Computed values

[HSE06] ZnMgSr2 in R3m, magnesium-site calcium (CaMg), substitution level 1/7: ΔE_sub = 0.7 eV
[r2SCAN] Pd8MgCa3 in R3m, calcium-site cadmium (CdCa) (next to 3 Ca, 1 Mg and 12 Pd), substitution level 1/12: ΔE_sub = 1.3 eV
[HSE06] Al2Ga4AsSb5 in P3m1, antimony-site tin (SnSb) (site 3 of 5), substitution level 1/20 (remark: doubtful: it includes the strain energy of another functional's geometry): ΔE_sub = 1.3 eV
[PBEsol+D3(BJ)] InS, Ga substituting for In in a sheet, 1 in 18 (remark: doubtful: it includes the strain energy of another functional's geometry): ΔE_sub = -0.2 eV
[SevenNet-l3i5 (machine-learned potential)] Al5Cu in P-3m1, aluminum-site lead (PbAl) (site 3 of 3), substitution level 1/20: ΔE_sub = 1.4 eV
[PET-OMat-S+D3(BJ) (machine-learned potential)] ilmenite SnCdO3, cadmium-site rhenium (ReCd), substitution level 1/8: ΔE_sub = 3.1 eV
[MACE-MPA-0 (machine-learned potential)] Al5GaP6 in P31m, phosphorus-site oxygen (OP) (site 2 of 3), substitution level 1/18: ΔE_sub = -1.7 eV
[BEEF-vdW] InCu3Sr2Ge4 in P-4m2, indium-site gallium (GaIn), substitution level 1/4 (remark: doubtful: it includes the strain energy of another functional's geometry): ΔE_sub = -0.3 eV
[HSE06] In3ZnSc12 in P4/mmm, indium-site tin (SnIn) (site 2 of 2), substitution level 1/6 (remark: doubtful: it includes the strain energy of another functional's geometry): ΔE_sub = -0.5 eV
[LDA] Au2BaSiSe4 in I222, silicon-site tin (SnSi), substitution level 1/4 (remark: doubtful: it includes the strain energy of another functional's geometry): ΔE_sub = 0.5 eV
[r2SCAN] Pd3Ge4 in R-3m, palladium-site cobalt (CoPd) (next to 7 Ge and 1 Pd), substitution level 1/12: ΔE_sub = 0.5 eV
[r2SCAN] RhV7 in Im-3m, rhodium-site copper (Cu_{Rh}), substitution level 1/4: ΔE_sub = 2.0 eV
[r²SCAN+SOC] CsCl-type InPd, indium-site yttrium (YIn), substitution level 1/16 (remark: doubtful: it includes the strain energy of another functional's geometry): ΔE_sub = -1.1 eV
[LDA] Bi4CuTe7 in P-3m1, bismuth-site tin (SnBi) (site 2 of 2), substitution level 1/12: ΔE_sub = 0.0 eV
[BEEF-vdW] SrSc2Te4 in P21/m, Ag substituting for Sr, 1 in 4 (remark: doubtful: it includes the strain energy of another functional's geometry): ΔE_sub = 3.9 eV
[r²SCAN+SOC] MgCaSb in I4/mmm, calcium-site scandium (ScCa), substitution level 1/18 (remark: doubtful: it includes the strain energy of another functional's geometry): ΔE_sub = 0.6 eV
[MS-PBEl] RuSi4P4 in P1, Pb substituting for Si (site 2 of 4), 1 in 16 (remark: doubtful: it includes the strain energy of another functional's geometry): ΔE_sub = 1.9 eV
[PET-MAD-S 1.6+D3(BJ) (machine-learned potential)] RbHS in R3m, Cs substituting for Rb, 1 in 12: ΔE_sub = 0.0 eV
[PBEsol] InSc2YN4 in Pmmm, indium-site germanium (GeIn), substitution level 1/4: ΔE_sub = 0.6 eV
[AM05] hexagonal MgB2, magnesium-site tantalum (TaMg), substitution level 1/18 (remark: doubtful: it includes the strain energy of another functional's geometry): ΔE_sub = -2.1 eV
[r²SCAN+rVV10] TiPt2Se3Te3 in P3m1, Cl substituting for Te (site 3 of 3), 1 in 12 (remark: doubtful: it includes the strain energy of another functional's geometry): ΔE_sub = -0.1 eV
[r2SCAN] NbZrPb2O6 in R3m, lead-site copper (CuPb) (site 1 of 2), substitution level 1/8: ΔE_sub = 0.8 eV
[PBEsol] CaSrBa2Se4 in P2/m, selenium-site arsenic (AsSe) (next to 3 Ba, 2 Ca and 1 Sr), substitution level 1/24: ΔE_sub = 3.0 eV
[PET-OMat-S (machine-learned potential)] GaInCa2N2 in P4mm, calcium-site ytterbium (YbCa) (site 1 of 2), substitution level 1/8: ΔE_sub = -1.7 eV
[LDA] Ga3InP4 in Amm2, phosphorus-site tellurium (TeP) (next to 4 Ga), substitution level 1/16 (remark: doubtful: it includes the strain energy of another functional's geometry): ΔE_sub = 1.0 eV
[r²SCAN+rVV10] chalcopyrite GaAgSe2, gallium-site tin (SnGa), substitution level 1/8 (remark: doubtful: it includes the strain energy of another functional's geometry): ΔE_sub = 1.6 eV
[r2SCAN] SrRuRhP2 in I-4m2, K substituting for Sr, 1 in 5: ΔE_sub = 1.2 eV
[r2SCAN] alpha-FeSi2, silicon-site rhodium (RhSi), substitution level 1/16: ΔE_sub = 0.2 eV
[r2SCAN] Ga3AgAu4La2 in C222, gallium-site silicon (SiGa) (4-fold site), substitution level 1/9: ΔE_sub = 0.1 eV
[vdW-DF-C09] ZnCd3S3Te in R3m, tellurium-site selenium (SeTe), substitution level 1/4 (remark: doubtful: it includes the strain energy of another functional's geometry): ΔE_sub = -0.8 eV
[r²SCAN+rVV10] AlY3N in Pm-3m, aluminum-site germanium (GeAl), substitution level 1/7: ΔE_sub = -0.5 eV
[BEEF-vdW] NbSnS3Se in P3m1, Sb substituting for Sn (next to 6 S), 1 in 6 (remark: doubtful: it includes the strain energy of another functional's geometry): ΔE_sub = 1.0 eV